Q: What does HSE06 on r2SCAN geometries give for an In atom (neighbours O at 2.07, 2.12, 2.25, 2.25 and 2.35 Å; nearest metal Ga at 3.24 Å; 3.9 Å from the defect) at an O vacancy (charge +2; the missing O was bonded to 2 In and 1 Ga; nearest metals Ga at 2.0 Å, In at 2.5 Å, In at 3.0 Å, In at 3.2 Å and Ga at 3.4 Å) in amorphous In-Ga oxide (In:Ga = 3:1) (remark: such values missed their lab check, which had only other elements; a learned potential made the glass; includes a lasting rearrangement of the glass)?
A: The ¹¹⁵In quadrupolar coupling constant C_Q is -241 MHz and the electric field gradient asymmetry parameter is 0.41.

Q: What does DFT-PBEsol give for the Co_Si substitutional defect at the (101) twin boundary in MnP-type NiSi (one solute atom per 1.01 nm²) (remark: not checked against measurements; the solute relaxes over 1 Å off that site)?
A: The energy change on moving the solute from a substitutional site in bulk NiSi to the most stable segregation site is -0.27 eV.

Task: estimate the optB88-vdW//rev-vdW-DF2 result for the reaction Cu(CF3C(O)CC(CF3)O)(hfac)* → Cu(hfac)* + CF3C(O)CC(CF3)O* on Al/Cu-terminated η2-CuAl(001) (axes b < c < a) (hfac: hexafluoroacetylacetonate) (remark: the same calculation in rev-vdW-DF2 missed its lab check; only an estimate, as no saddle converged).
Answer: activation barrier relative to the adsorbed reactant 0.64 eV

Q: What does DFT-PBEsol give for the band of the symmetric Si-C stretch of CH3 bonded to Si (one mode per cell) on amorphous SiO2 with 4.1 Si-CH3 per nm² (1.5 nm² cell) (remark: one small patch, and a learned potential made the glass)?
A: The mean bond length ⟨r⟩ of the stretching bonds is 1.850 angstrom.